Computed values

## HfTiB2 (space group P21/m), -1% (001) biaxial strain
DFT-PBEsol results
mean density of states in a window of roughly ±0.2 eV centred on EF: 0.506 states/eV per atom